We ran r2SCAN+rVV10 on a surface O atom (bonded to Ir, and to Si of the adsorbate; 0.8 Å above the adsorbate-free surface's top heavy atom) beside reacted Si(OEt)4 (split into C6H15O3Si (on Ir and O) and C2H5O (on Ir)) on O-covered Ir(111) (0.25 ML, fcc sites, 2×2) (coverage 0.98 per nm²) (remark: other products may be lower) and found that its oxygen–iridium bond length is 1.99 Å and its O(surface)-Si(adsorbate) bond distance is 1.59 Å.